Crystal  Space group  System  Theory  Volume [Å³/atom]
triclinic GaIn2BNP3  P1, No. 1  +1% (010) biaxial strain  HSE06  18
tetragonal CaSrTe4  P4/nbm, No. 125  under uniaxial strain of -0.8% in the [110] direction  r2SCAN  33
Zr2S3Se  Fmm2  at 12 GPa  r²SCAN+D3(BJ)  17
tetragonal Ga2ZnV  I-4m2, No. 119  under uniaxial strain of -1.2% in the [001] direction  vdW-DF3-opt2  14
rhombohedral NbSc2NaO6  R3, No. 146  -  HSE06  12
trigonal MoTaSnS6  P3m1, No. 156  under 4.5 GPa  r²SCAN+rVV10  18
monoclinic In3Al3Ga4P4Sb6  Cm, No. 8  under 1.5 GPa  PBEsol  26
tetragonal CoLaGe6  P4/mmm, No. 123  -  BEEF-vdW  20